DFT results

compound, symmetry, case, measured, functional, remark, calculated energy band gap [eV]
CaMgGa3, I-4m2, "(100) surface, 4.2 Å film", -, GGA-PBEsol, -, 0.00
KCaBr3, R-3, "(10-11) surface, 12.5 Å film", -, HSE06, -, 5.25
tetragonal W4VSi3(101) surface, "I4/mcm, tetragonal", 8.6 Å film, -, r²SCAN, -, 0.00
monoclinic RhRbCs3O4, "Cm, monoclinic", -, -, r²SCAN, -, 1.03
orthorhombic V3K2RbCl18, "Imm2, orthorhombic", -, -, HSE12, -, 2.24
PdAuAgCu, P4mm, "(110) surface, 8.1 Å film", -, v2-sregTM, -, 0.00
trigonal InBaTeO6(11-20) surface, "P312, trigonal", 8.2 Å film, -, HSE06, -, 0.00
MgHg2S3, Cmc21, "(100) surface, 12.3 Å film", -, GGA-PBEsol, -, 1.41
orthorhombic ZnCd4S4Te(100) surface, "Imm2, orthorhombic", 8.3 Å film, -, r²SCAN, -, 1.34
orthorhombic ordered Mg0.5Zn0.5Au, "Immm, orthorhombic", -, -, optB88-vdW, -, 0.00
monoclinic Sn2Ni3CuAu(010) surface, "Cm, monoclinic", 7.8 Å film, -, HSE06, -, 0.00
monoclinic CuScBaSe3(010) surface, "P21/m, monoclinic", 6.0 Å film, -, HSEsol, -, 1.81
rhombohedral AuPd3Mg4(11-20) surface, "R-3m, rhombohedral", 11.2 Å film, -, HSE06, -, 0.00
Zr3Co2PdAl3, P-62m, "(10-10) surface, 12.0 Å film", -, HSE06, -, 0.00
tetragonal FeSi2(110) surface, "P4/mmm, tetragonal", 7.6 Å film, "bulk FeSi2 (Cmce): band gap = 0.87 eV (direct, optical absorption)", LDA, -, 0.00
orthorhombic ZrAgScS4, "Imma, orthorhombic", -, -, LC-ωPBE, -, 6.02
triclinic Ni2Pt3Fe, "P-1, triclinic", -, -, PBEsol+DMFT, -, 0.00
PbO2, -, "(010) film, about 15 Å thick, with Se for the outermost O", -, BEEF-vdW, -, 0.00
CrRu2, Pnma, -, -, r²SCAN, -, 0.00
BiGaPt2Hf2, -, "(110)-oriented film, about 9 Å thick", -, r²SCAN, -, 0.00
tetragonal TaBa2S2Se2(001) surface, "I4/mmm, tetragonal", 16.1 Å film, -, HSE06, -, 0.00
hexagonal Zn3Mg4, "P63/m, hexagonal", -, -, HSE06, -, 0.00
orthorhombic PtTa(110) surface, "Pmma, orthorhombic", 8.7 Å film, "bulk PtTa (phase not stated): band gap = 0 eV (a metal, no gap)", HSE06, -, 0.00
orthorhombic CdZn3Ca3, "Imm2, orthorhombic", -, -, optB88-vdW, -, 0.00
cubic NiRh2Ge(110) surface, "Fm-3m, cubic", 6.2 Å film, -, HSE06, -, 0.00
La2Au4Zn2AlGa, C222, -, -, r2SCAN+SOC, -, 0.00
monoclinic ZnHgCdSe3(010) surface, "Cm, monoclinic", 6.3 Å film, -, HISS, -, 2.47
tetragonal Ga2AgNaSe4, "I-4, tetragonal", -, -, evGW0@r2SCAN, -, 2.34
Cs2PtHgBr6, I4/mmm, "(100) surface, 3.9 Å film", -, HSE12, -, 2.75
orthorhombic Al3Cu2CoZrHf2(110) surface, "Amm2, orthorhombic", 3.7 Å film, -, r²SCAN, doubtful: the gap is so narrow that the bands may be crossed or inverted, 0.09
monoclinic Zn4Ag(001) surface, "C2/m, monoclinic", 16.5 Å film, -, HSE06, -, 0.00
AlB2As3, I-4m2, "(100) surface, 3.5 Å film", -, HSE06, -, 1.38